DFT results

Zn2PdNi in P4/mmm, #123 by DFT (PBEsol) (remark: doubtful) -> density of states within about 0.2 eV of the Fermi level 0.291 states/eV per atom, mean Fermi velocity 7.005 10⁵ m/s
Ta4SiC2Sb in P-6m2 by WC -> density of states within about 0.2 eV of the Fermi level 0.444 states/eV per atom
NiGe (nickel germanide) in P4/nmm, #129, ε_biax = -1.5% in the (110) plane by DFT (r2SCAN) -> density of states within about 0.2 eV of the Fermi level 0.296 states/eV per atom, mean Fermi velocity 6.013 10⁵ m/s, energy relative to the unstrained cell 7.035 meV/atom, mean in-plane stress, positive in tension -5.975 GPa
ZrFe4Pd in F-43m, #216 by r²SCAN+rVV10 -> density of states within about 0.2 eV of the Fermi level 0.753 states/eV per atom, spin polarisation near the Fermi level -66.95 %, largest spin moment on one atom 2.663 μB
Cu2In in C2/c, +1.2% biaxial strain in the (010) plane by PBEsol+D3(BJ) -> density of states within about 0.2 eV of the Fermi level 0.283 states/eV per atom
SrHg2Sn2 in I4/mmm, #139 by rev-vdW-DF2 -> density of states within about 0.2 eV of the Fermi level 0.322 states/eV per atom
Hf2PTe2 in R-3m, #166, in the unit cell of Hf2PSe2 by HISS+SOC -> density of states within about 0.2 eV of the Fermi level 0.274 states/eV per atom
HgScAu2Si2 in P-6m2, #187, ε_biax = +3% in the (0001) plane by DFT (r2SCAN) -> density of states within about 0.2 eV of the Fermi level 0.298 states/eV per atom, energy relative to the unstrained cell 18.04 meV/atom, mean in-plane stress, positive in tension 4.919 GPa